First-principles data

We ran r2SCAN+rVV10 on non-crystalline Ge31Te69 (remark: a learned potential made the glass; this method failed its lab check; its conductivities tend to be low) and found that its Allen-Feldman thermal conductivity (100 K) is 0.119 W/(m K), its Allen-Feldman thermal conductivity (150 K) is 0.123 W/(m K), its Allen-Feldman thermal conductivity (200 K) is 0.125 W/(m K), its Allen-Feldman thermal conductivity (250 K) is 0.126 W/(m K), its Allen-Feldman thermal conductivity (400 K) is 0.127 W/(m K) and its Allen-Feldman thermal conductivity (500 K) is 0.127 W/(m K).

When non-crystalline 62.8HfO2·16.3Bi2O3·20.9SiO2 is calculated with r2SCAN+rVV10 (remark: a learned potential made the glass; this method failed its lab check; its conductivities tend to be low), the Allen-Feldman thermal conductivity (600 K) is 0.753 W/(m K).

We ran r2SCAN+rVV10 on non-crystalline Ge26As15Se59 (remark: a learned potential made the glass; this method failed its lab check; its conductivities tend to be low) and found that its Allen-Feldman thermal conductivity (100 K) is 0.134 W/(m K), its Allen-Feldman thermal conductivity (150 K) is 0.144 W/(m K), its Allen-Feldman thermal conductivity (200 K) is 0.148 W/(m K), its Allen-Feldman thermal conductivity (250 K) is 0.150 W/(m K), its Allen-Feldman thermal conductivity (400 K) is 0.153 W/(m K) and its Allen-Feldman thermal conductivity (500 K) is 0.153 W/(m K).

When amorphous In90Si10 oxide is calculated with r2SCAN+rVV10 (remark: a learned potential made the glass; this method failed its lab check; its conductivities tend to be low), the Allen-Feldman thermal conductivity (100 K) is 0.432 W/(m K), the Allen-Feldman thermal conductivity (150 K) is 0.559 W/(m K), the Allen-Feldman thermal conductivity (200 K) is 0.645 W/(m K), the Allen-Feldman thermal conductivity (250 K) is 0.703 W/(m K), the Allen-Feldman thermal conductivity (400 K) is 0.790 W/(m K) and the Allen-Feldman thermal conductivity (500 K) is 0.815 W/(m K).